Computed values

- Mo (space group Im-3m), Ag-O pair (Ag on Mo's site and interstitial O), 108-site supercell, 2.61 Å apart, sharing 2 host neighbours, O beside 5 Mo: r²SCAN minimum O-Mo distance 1.94 Å